Computed values

Formula  Method  Result
high-κ/metal gate stack of ZrN, 1.8 nm HfO2 and 0.7 nm interfacial SiO2 whose cap plane holds 1 Zr, oxygen plane 3 N, contact plane 4 Ti and second plane 2 C  Ours   (LDA)  V_GS(th) -0.0685 V; effective work function 4.14 eV; interfacial separation energy 8.74 J/m²
TiC/HfO2(2.1 nm)/SiO2(0.7 nm) (cap plane: 2 Al, O-plane vacancies: 3, contact-plane vacancies: 4, 2nd plane: 3 N + 1 O)  VASP (PBE)  V_GS(th) 1.04 V; log₁₀ of the gate current density J_g -13.5 A/cm²; areal carrier density in the channel 1.44e-06 10¹²/cm²; effective work function 5.25 eV
TaC on 2.5 nm HfO2 and 0.5 nm SiO2, oxygen plane with 3 C  drift-diffusion with the PBEsol/HSE06 barrier  V_GS(th) 0.388 V; areal carrier density in the channel 4.81 10¹²/cm²
HfN electrode on a bilayer dielectric of 2.2-nm-thick HfO2 and 0.5-nm-thick SiO2 with 1 carbon and 2 nitrogen atoms in the oxygen plane and 3 carbon plus 1 unoccupied site(s) in the second plane  Ours   (PBE)  V_GS(th) -0.256 V; log₁₀ of the gate current density J_g -2.04 A/cm²; areal carrier density in the channel 17.3 10¹²/cm²; effective work function 3.94 eV; interfacial separation energy 8.05 J/m²